Calculated properties

When SiMe3Cl adsorbed on GaAs(100)-(2×2), ending in As dimers with one H each (molecular adsorption, coverage 0.78 nm⁻²) is calculated with r2SCAN+rVV10 (remark: not checked against measurements), the electronic adsorption energy ΔE$_{ads}$, exothermic negative is -0.44 eV. When an intermediate of the gas-phase protolysis Pt(CH2CHCH2)2 + HI → Pt(CH2CHCH2)I + CH3CHCH2 (singlet, whose only reacting bonds are the old Pt-C and the new Pt-I) is calculated with PBE0-D3(BJ)//ωB97X-D3(BJ) (remark: not checked against measurements), the enthalpy change from the free reactants at 298 K is -32.0 kJ mol⁻¹. We ran harmonic transition-state theory on rev-vdW-DF2 on the reaction SiBr2* → SiBr* + Br* on Si-terminated Mo5Si3(110) (remark: this method missed its lab check on barriers) and found that its log10(k$_f$/s⁻¹) at 200 °C is 6.6, its log10(k$_f$/s⁻¹) at 300 °C is 7.7, its log10(k$_f$/s⁻¹) at 400 °C is 8.4, its base-10 logarithm of the per-site reverse rate constant in s⁻¹ at 300 °C and unit coverages is 3.6 and its log10 of the probability of reaction per surface impingement from the gas at 300 °C is 0.0. We ran B2GP-PLYP-D3(BJ)//ωB97X-D3(BJ) on the gas-phase dissociation BMe2(CH2SiMe3) → BMe(CH2SiMe3) + CH3 (remark: not checked against measurements) and found that its ΔE$_{diss}$(0 K) is 4.31 eV. We ran HSE on a B-for-Ga substitution neighboring a Fe-for-Ga substitution in hexagonal GaN (charge 0, spin 5/2, about C1 symmetry, nucleus: Ga with 4 N at 1.94 to 1.95 Å, 3.22 Å from the atom with the most spin) (remark: the isotropic part lacks core polarization) and found that its gallium-69 contact hyperfine constant is 6.81 MHz and its anisotropic part (A∥ − a$_{iso}$)/2 of the ⁶⁹Ga hyperfine interaction is 1.00 MHz. When one impact of a neutral 50 eV Ar atom on single layer of MoS$_2$ (incident angle 75° (0° = normal), undeflected path 1.74 Å from one S and 1.81 Å from a second, both in the topmost layer, sample at 0 K, frame with the highest force on the projectile) is calculated with RPBE on r2SCAN geometries (remark: not checked against measurements; one trajectory, not a mean), the potential energy V (zero for the slab at rest with the projectile far away) is 4.32 eV. We ran r2SCAN+rVV10//rev-vdW-DF2 on ScBr$_3$(g) + 5/2 SiH$_2$Cl$_2$(g) → ScSi(s) + 3/2 SiBr$_2$(g) + 5 HCl(g) (remark: this method missed its lab check, putting depositions too far uphill) and found that its reaction energy from total electronic energies is 6.91 eV, its ΔG$_{rxn}$ (200 °C, each gas at 1 bar) is 5.03 eV, its ΔG$_{rxn}$ (300 °C, each gas at 1 bar) is 4.66 eV and its ΔG$_{rxn}$ (400 °C, each gas at 1 bar) is 4.30 eV. We ran r²SCAN on an O atom (bonded to 4 In; 2.89 Å from the defect) at interstitial H (charge -1; as H on metal; nearest metals In at 1.9 Å, In at 2.8 Å, In at 2.8 Å, In at 3.1 Å and In at 3.5 Å) in In$_2$O$_3$ in the amorphous state (remark: not checked against measurements; a learned potential made the glass; usually not the lowest form at this charge; without the cell's charged background, about 0.2 eV higher per unit of positive charge; with the core hole its sign may differ) and found that its O 1s BE shift (initial state only) vs. mean O BE of the defect-free film is 0.13 eV and its initial-state O 1s core-level binding energy shift relative to the same atom in the defect-free structure is -0.12 eV. When a Ta-for-In substitution in zinc-blende InP (M$_{tot}$ = 0 μ_B at q = +2, M$_{tot}$ = 1 μ_B at q = +1) is calculated with HSE (remark: such energies were too low in their lab check), the vertical PL energy, conduction band electron captured by the defect at q = +2 is 0.65 eV, the E$_{abs}$ for electron photoemission to the conduction band from q = +1 (vertical) is 0.95 eV, the vertical emission energy for radiative hole capture at charge state +1 is 0.40 eV and the E$_{opt}$ (vertical), hole photoionization to the valence band from charge +2 is 0.70 eV. When gaseous BiGa(tBu)3(Et)3 (from the crystal structure (P21/c, Z = 4, primitive cell)) is calculated with rev-vdW-DF2, the net dipole moment is 2.95 D, the average Ga–C bond length is 2.053 Å, the average Bi–C bond length is 2.288 Å and the average Bi–Ga bond length is 2.993 Å. When initially bare a-Al$_2$O$_3$ after replacement of 5.4 O/nm² with Br (2 Br per O replaced) (lateral cell area of 1.11 nm²) is calculated with r2SCAN+rVV10 (remark: a rebuilt layer, which a real surface needn't reach; one patch of a glass that a learned potential made; the slab may be too thin), the mean net atomic charge (Bader) before modification, surface Al that gains 1 added Br neighbors is 2.58 e, the mean atoms-in-molecules (AIM) Bader charge after the modification for surface Al having 1 added Br in its coordination shell is 2.56 e, the ⟨d(Al–O)⟩ of the intact back bonds before modification for surface Al bonded to 1 of the added Br atoms is 1.822 Å and the post-modification average Al–O back-bond distance (unbroken bonds) at surface Al sites with 1 added Br is 1.895 Å. When a shorted FeCAP made of (001)-oriented Pca21 HfO$_2$ and (111)-oriented, nitrogen-terminated TiN electrodes (t$_{FE}$ = 8 cation layers, B1-TiN strained to the FE lattice, abrupt monodomain model, P vs. cubic fluorite) is calculated with r2SCAN+rVV10 (remark: this method missed its lab check; an electrode reconstructed; includes any change in the interface's bonding), the change in electron Schottky barrier height on polarization reversal (P away from minus toward the electrode) is -1.90 eV and the λ$_{eff}$ is -0.112 Å. We ran r2SCAN+rVV10 on Ga-doped polar orthorhombic Hf$_{0.5}$Zr$_{0.5}$O$_2$ (Pca2₁) with Ga on 12.5% of cation sites and charge-compensating vacancies on 3.12% of O sites (-2% biaxial strain relative to the polar phase's (001) plane, lowest-energy orientation for this phase, one Hf$_{14}$Zr$_{14}$Ga$_4$O$_{62}$ SQS cell) and found that its mean atomic charge of Ga from Bader analysis is 2.00 e, its mean atomic charge of Hf from Bader analysis is 2.72 e, its mean atomic charge of Zr from Bader analysis is 2.68 e and its mean atomic charge of O from Bader analysis is -1.35 e. When an ordered monolayer of the sulfonic acid C12H26O3S (R-SO3H → RSO3* + ½ H2, R = dodecyl) on bare Al(111) (3.63 molecules per nm², 1 per cell) is calculated with rev-vdW-DF2, the tail gauche bond count is 0 per cell, the average number of molecule–surface bonds is 2 per molecule and the mean bond length between adsorbate O and surface Al is 1.94 Å. When the transition state for diffusion of Cl into the Al-terminated θ-CuAl2(001) surface (1.4 Cl atoms/nm², between its most stable site up to 2.15 Å deep and that 2.15 to 5 Å deep) is calculated with rev-vdW-DF2, the maximum host-atom displacement is 1.03 Å and the lattice distortion energy of the host is 1.97 eV. When rutile GeO2 (P42/mnm) with Zr on 6.25% of the Ge sites (2.2×10²¹ cm⁻³) (periodic array of neutral dopants, at the undoped r2SCAN lattice, no spin-orbit coupling) is calculated with LAK on r2SCAN geometries (remark: not checked against measurements), the computed band gap E$_g$ of the undoped host is 2.866 eV and the computed HOMO–LUMO gap of the doped supercell over the sampled k-points is 3.210 eV.